{"formula": "Ga4AlP2As3", "sg": "No. 44", "case": "Bi_As center (site 2 of 3), 1/15 substitution", "xc": "r2SCAN+SOC", "remark": "doubtful: it includes the strain energy of another functional's geometry", "ΔE_sub [eV]": 1.74}